Computed values

We ran GGA-PBE on an anti-rutile dititanium nitride(100) slab (9.9 Å film) and found that its average nearest-neighbor distance ⟨dNN⟩ is 2.055 angstrom, its film thickness (nucleus to nucleus) is 8.878 angstrom and its minimum nearest-neighbour distance is 1.978 angstrom.